{"compound": "NbOS", "space_group": "Cmmm", "system": "at 9 GPa", "method": "PBE", "largest O–ligand distance in the first coordination shell [Å]": 2.062, "ΔV/V [%]": -4.979}
{"compound": "Ba2Sc4HfZrO12", "space_group": "Pm", "system": "at 4 GPa", "method": "PBEsol", "lattice parameter a [Å]": 5.363, "lattice parameter b [Å]": 8.135, "c-axis length [Å]": 5.615, "ρ [g cm⁻³]": 6.210, "mean distance to the closest neighbouring atom [Å]": 2.112, "shortest Ba nearest-neighbour distance [Å]": 2.477}
{"compound": "NaBa2LaTi4O12", "space_group": "P4/mmm", "method": "r2SCAN", "remark": "doubtful", "average electron effective mass [mₑ]": 0.65}
{"compound": "CuInAl", "space_group": "F-43m", "method": "PBEsol", "cell volume per atom [Å³/atom]": 18.0}
{"compound": "Zr2NbN3", "space_group": "Immm", "method": "PBE", "density of electronic states g(E) within roughly 0.4 eV on either side of the Fermi level [states/eV per atom]": 0.378}
{"compound": "ordered Ga0.25Al0.75N", "space_group": "Pm", "system": "+1% biaxial strain in the (010) plane", "method": "r2SCAN", "remark": "without LO-TO splitting", "ω_max(Γ) [cm^-1]": 738}
{"compound": "CoRhAl2", "space_group": "P4/mmm", "method": "PBE", "C12 [GPa]": 130.3, "C13 [GPa]": 124.5, "C33 [GPa]": 317.7, "C44 [GPa]": 121.8, "maximum atom-resolved spin moment [Bohr magnetons]": 0.327, "Poisson's ratio νH in the Hill approximation": 0.258}
{"compound": "NiPt6Ge", "space_group": "P4/mmm", "method": "PBE", "calculated VBM–CBM gap [eV]": 0.00}